HfVTe4 in P2/m, free-standing 2D crystal, 2 layers
functional: PBE+D3(BJ)
total magnetic moment per atom: 0.2 μ_B/atom

VRe2TaO8 in Cmmm, neutral antisite vanadium on the Re sublattice, 24-atom cell
functional: LDA
DOS near EF (about ±0.4 eV): 0.437 states/eV per atom
spin polarization near the Fermi level: 7.89 %
net μ_spin per cell: 1.522 μB
largest single-site spin moment (m_max): 0.867 μB